DFT results

r²SCAN ΔSCF gives a hydrogen interstitial defect paired with chlorine at the oxygen position in corundum (Al2O3) (charge +2, atom: Al with 5 O at 1.81 to 2.02 Å and 1 Cl at 2.13 Å, 2.1 Å from the defect) (remark: such values missed their lab check, which had only other elements) an Al 2p core-level shift relative to the perfect crystal of 0.65 eV, an initial-state contribution to the Al 2p core-level shift relative to the perfect crystal of 0.74 eV and a core-hole screening component of the aluminum 2p XPS chemical shift vs. the defect-free crystal of -0.09 eV. HSE06 ΔSCF on r²SCAN geometries predicts that silicon at the aluminum position paired with oxygen at the nitrogen position in wurtzite AlN (P63mc) (charge 0, atom: Al with 1 O at 1.81 Å and 3 N at 1.89 to 1.91 Å, 1.8 Å from the defect) (remark: such values missed their lab check, which had only other elements) has an Al 2p core-level shift relative to the perfect crystal of 0.21 eV. r²SCAN ΔSCF on HSE06 geometries gives an Al atom (bonded to 4 O at 1.72 to 1.88 Å; 3.9 Å from the defect's centre; 4.7 Å into the amorphous Al2O3 from the interface) at interstitial H (charge +1; 5.1 Å into the amorphous Al2O3 from the interface) in a stack of a-Al2O3/a-SiO2 stack (remark: atoms' shifts narrowly missed their lab check; one small model of the interface; includes a wider rearrangement of the stack; the frozen core made Al's shifts 12% off in test molecules) an Al 2p BE shift vs. the same atom without the defect of 0.33 eV.